At the HSE06 on r2SCAN geometries level, a Zn atom (with a share of the trapped electrons; neighbours O at 2.01, 2.14 and 2.16 Å; nearest metal In at 2.66 Å; 2.72 Å from the defect) at interstitial H (charge -1; as a hydroxyl; nearest metals Zn at 2.5 Å, In at 2.6 Å, Ga at 2.6 Å, Zn at 2.6 Å and Zn at 2.7 Å) in amorphous 2:1:2 indium-gallium-zinc oxide (remark: such values missed their lab check; a learned potential made the glass; it may ionize in a larger cell; metals trap two of the electrons, and in HSE06 such forms are almost never as stable as charge +1) shows a ⁶⁷Zn quadrupolar coupling constant C_Q of -12.2 MHz and an asymmetry parameter of the nuclear quadrupole interaction of 0.52. According to PBEsol ΔSCF on HSE06 geometries, an O atom (bonded to 3 Hf at 1.97 to 2.09 Å; 3.8 Å from the defect's centre; 3.2 Å into the amorphous HfO2 from the interface) at an O vacancy (charge +1; spin moment 1 μB; 5.5 Å into the amorphous HfO2 from the interface) in a stack of non-crystalline HfO₂ layer over a non-crystalline SiO₂ underlayer (remark: atoms' shifts narrowly missed their lab check; one small model of the interface) has an initial-state component of the O 1s binding-energy shift, referenced to the average peak position inside the pristine a-HfO₂ of -0.07 eV and a core-hole relaxation contribution to the O 1s chemical shift vs. the defect-free a-HfO₂ interior average of 0.03 eV. At the HSE level, an O vacancy with added Cl near the interface of amorphous HfO2 on amorphous In2O3 (1.0 Å into the amorphous HfO2 from interface 1) (remark: one site in one model) shows a total spin magnetization in charge state +3 of 0.00 Bohr magnetons, a shortest bond length of the Cl atom, to In, charge state +3 of 2.588 angstrom and an IAO partial charge on Cl (charge state +3) of -0.18 e. At the HSE level, the point defect Mg_Zr in baddeleyite (zirconia) (charge -1, spin 1/2, about C1 symmetry, nucleus: O with 3 Zr at 2.05 to 2.20 Å, 2.71 Å from the atom with the most spin) (remark: this charge is never the stable one) shows a smallest-magnitude principal value of the ¹⁷O hyperfine tensor of -2.11 MHz, an oxygen-17 hyperfine interaction tensor eigenvalue with the middle absolute value of -2.49 MHz, an oxygen-17 hyperfine interaction tensor eigenvalue farthest from zero of -27.3 MHz and a core-polarization contribution to the ¹⁷O isotropic hyperfine coupling constant of 6.92 MHz. According to RPBE//rev-vdW-DF2, Ru(acac)2(CO)2 adsorbed on Al-terminated RuAl(100) precovered with 1.9 acac per nm² (1.61 nm² cell, acac: acetylacetonate) (remark: the same calculation in rev-vdW-DF2 missed its lab check on clean surfaces) has an adsorption energy, with more negative values meaning stronger binding of 0.30 eV and an E_ads − E_ads(clean surface), positive if weaker of 1.84 eV. At the ωB97M-V//r2SCAN+rVV10 level, the reaction O-H* + RuO4 → O-RuO3(OH)* on amorphous SiO₂ surface with an OH density of 4.1 nm⁻² (1.45 nm² surface unit cell) (remark: not checked against measurements; its electronic state is in doubt; one patch of a glass that a learned potential made; the slab has a lower form) shows a reaction energy with the products still adsorbed, referenced to the separated reactants of 0.67 eV. At the RPBE level, Ni solute at the Σ5 (310)[001] STGB in bcc Mo (segregant areal density 1.27 nm^-2) (remark: the same calculation in r2SCAN missed its lab check) shows a minimum segregation energy over all sites, relative to the most stable bulk Mo site (negative if bound) of -0.67 eV. At the GGA-PBEsol level, the step running along the [010] direction on the (100) facet of rhodium (space group Fm3̄m, No. 225) (Rh atom coordinated by 8 atoms within 3.20 Å, non-reconstructed (301) vicinal with single-height steps separating terraces of width 5.7 Å) shows an outward relaxation perpendicular to the vicinal surface relative to the bulk-terminated position of -0.10 angstrom, a mean bond-length relaxation (d − d_bulk)/d_bulk of -1.5 % and a centre of the occupied d band (ε_d − E_F) of -2.47 eV. At the ωB97X-D3(BJ) level, the transition state of the gas-phase protolysis MoF6 + HCl → MoClF5 + HF (singlet path) shows a Mo-F distance (breaking bond) of 2.07 angstrom, an order of the breaking molybdenum-fluorine bond from Mayer analysis of 0.55, a H-Cl distance (breaking bond) of 1.46 angstrom, an order of the breaking hydrogen-chlorine bond from Mayer analysis of 0.59, an incipient Mo–Cl bond distance of 2.64 angstrom and a Mayer bond index for the forming Mo-Cl bond of 0.68. According to binary-encounter-Bethe (BEB) theory on Hartree-Fock orbitals with an ωB97M-V threshold, gaseous GeBr3I (name: tribromoiodogermane) (remark: not checked against measurements) has an electron collisional ionisation rate coefficient in a Maxwellian plasma with kT_e = 2 eV of 6.2e-16 m³/s, an electron collisional ionisation rate coefficient in a Maxwellian plasma with kT_e = 3 eV of 5.1e-15 m³/s, an electron collisional ionisation rate coefficient in a Maxwellian plasma with kT_e = 5 eV of 3.2e-14 m³/s and an electron collisional ionisation rate coefficient in a Maxwellian plasma with kT_e = 10 eV of 1.6e-13 m³/s. According to ωB97X-D3(BJ), gaseous Si(OMe)3(OiPr)⁺ (doublet, cation of: isopropoxytrimethoxysilane) has a Si Hirshfeld charge of 0.61 e, a lowest net charge (Hirshfeld) on an individual methoxido ligand of -0.05 e, a maximum Hirshfeld group charge q(OMe) of an individual methoxo ligand of -0.04 e, a Hirshfeld (stockholder) charge of the isopropoxy moiety of 0.51 e, an unpaired spin population on silicon from Hirshfeld analysis of 0.01 and a lowest Hirshfeld spin population on any one OMe ligand of 0.00. According to HSE06 on r2SCAN+rVV10 geometries, perovskite SrTiO3 with 3 Ba for Sr in 4 formula units (lowest arrangement found, (110) film clamped to the lattice of SrRuO3, space group Pmm2) (remark: not checked against measurements; for one orientation of the dopants) has a computed band gap E_g of 3.52 eV. At the ωB97M-V//ωB97X-D3(BJ) level, the gas-phase dissociation Zn(dmae)2⁺ (rearranged) → Zn(dmae) + dmae⁺ (rearranged) (dmae: 2-dimethylaminoethoxo) (remark: not checked against measurements) shows a dissociation energy at 0 K of 1.70 eV. According to ωB97M-V//PBE0-D3(BJ), the gas-phase reaction Pt(allyl)2 → Pt(allyl) + allyl (remark: not checked against measurements) has a bond dissociation enthalpy, ΔH_298 of 396.4 kJ/mol, a ΔG_r at 298 K and 1 bar of 331 kJ/mol, a ΔG_r at 500 K and 1 bar of 287 kJ/mol and a ΔG_r at 700 K and 1 bar of 243 kJ/mol. According to transition-state theory on optB88-vdW//r2SCAN+rVV10, HfCl4 adsorbed on a full inhibitor layer of (dimethylamino)trimethylsilane (bound by SiMe3(NMe2) → SiC5H14N* + ½ H2; 2.0 per nm²) on W(110) (clean surface) (1.48 nm² surface unit cell) (remark: not checked against measurements; it binds more strongly between the inhibitors; with estimated vibrations) has a log10 of the rate constant for non-dissociative desorption in s⁻¹ at 150 °C of 11.6 and a log10 of the rate constant for non-dissociative desorption in s⁻¹ at 250 °C of 12.6. According to r2SCAN-D4//ωB97X-D3(BJ), gaseous RuI3 (name: ruthenium triiodide) (remark: not checked against measurements) has an IP_vert of 8.12 eV and an electron affinity E(optimized neutral) − E(optimized anion) of 3.45 eV. At the PBE0-D3(BJ)//ωB97X-D3(BJ) level, gaseous Zn(OEt)2 (name: diethoxozinc) (remark: not checked against measurements) shows an IP_vert of 9.08 eV, an adiabatic ionization energy (AIE) of 8.83 eV, an electron affinity E(optimized neutral) − E(optimized anion) of 0.45 eV and a vertical detachment energy of the anion of 1.76 eV. According to HSE06 on r2SCAN geometries, an O atom (bonded to 1 In and 2 Ga; 3.32 Å from the defect) (the lower in coupling of 2 such) at an O vacancy (charge +2; the missing O was bonded to 2 In and 1 Ga; nearest metals In at 2.1 Å, In at 2.7 Å, Ga at 3.0 Å, Ga at 3.1 Å and Ga at 3.2 Å) in amorphous In-Ga mixed oxide with a molar In-to-Ga ratio of 1:1 (remark: such values missed their lab check; a learned potential made the glass; includes a lasting rearrangement of the glass) has a ¹⁷O quadrupolar coupling constant C_Q of 3.27 MHz. According to DD-PBE0 + transition-state theory with r2SCAN prefactors, H at an interstitial site in low-density amorphous InGaZnO₄, ρ = 4.75 g cm⁻³ (independent structural model 4 with 168 atoms) (remark: a learned potential made the glass; the activation energy is too high, to judge by measurements) has a lg(D / cm² s⁻¹) at 100 °C for q = +1 of -21.0, a lg(D / cm² s⁻¹) at 200 °C for q = +1 of -16.8, a lg(D / cm² s⁻¹) at 300 °C for q = +1 of -14.1 and a lg(D / cm² s⁻¹) at 400 °C for q = +1 of -12.2. According to HSE06 on r2SCAN geometries, O substituting for N at an a-type threading edge dislocation (TED) in gallium nitride (space group P6₃mc, No. 186) (Burgers vector 1/3⟨11-20⟩, line along [0001], glide plane (1-100), core structure: 5/7 ring, one defect per 10.4 Å of line) (remark: the same calculation in r2SCAN missed its lab check in Si) has a binding energy of the defect to the dislocation, positive for attraction, Fermi level 51% of the way from VBM to CBM, charge state 0 at the core vs +1 in the bulk of 0.98 eV and a segregation energy to the dislocation for charge state +1, sign chosen so that positive means attraction of 0.89 eV. At the scalar-relativistic PBE0 level, an isolated pair of neutral Li and Sc atoms (lowest electronic state found, relative to the separate atoms) (remark: not checked against measurements) shows a potential energy of interaction with the atoms 1.3 Å apart of 6.130 eV, a potential energy of interaction with the atoms 1.4 Å apart of 4.271 eV, a potential energy of interaction with the atoms 1.5 Å apart of 3.058 eV, a potential energy of interaction with the atoms 1.6 Å apart of 2.219 eV, a potential energy of interaction with the atoms 1.8 Å apart of 1.109 eV and a potential energy of interaction with the atoms 2 Å apart of 0.401 eV. At the HSE06-D3(BJ)//r2SCAN+rVV10 level, the etch step *Hf + *OH + HBr(g) → *Hf-Br + H2O(g) (HBr turning OH into H2O) on hydroxylated monoclinic HfO2(001), with 7.6 bridging OH per nm² (1.06 nm² cell) (remark: not checked against measurements) shows an E_ads before reaction (negative = bound) of -0.44 eV and a ΔE_rxn (separated reactants → separated products) of -0.07 eV. At the DD-PBE0 level, hydrogen interstitial (H_i) in a-In-Ga-Zn-O with In:Ga:Zn = 10:1:1 (site-averaged value) (remark: a learned potential made the glass; not checked against measurements; leaves out levels buried in the valence band, so may be too shallow; some of its traps are shallow in r2SCAN, and may ionise in a larger cell) shows a filled Kohn-Sham defect level relative to the conduction band minimum (charge -1, as a hydroxyl beside two trapped electrons) of -1.18 eV. According to LC-ωPBE-D3(BJ)/SMD//B3LYP-D4, the aqueous cleavage of the Si-O bond of Si(CH3)2-O in the ring Si(CH3)2O(SiH2O)2 (a cluster model of a low-k organosilicate) by F⁻ (3 additional explicit water molecules, 1 M etchant, associative mechanism) (remark: this method missed its lab check) has a Gibbs free energy barrier at 25 °C (largest rise from the reactants or any preceding minimum) of 74.7 kJ/mol and a log10 of the pseudo-first-order Eyring rate constant per bond in s⁻¹ at 25 °C and 1 mol/L etchant of -0.3.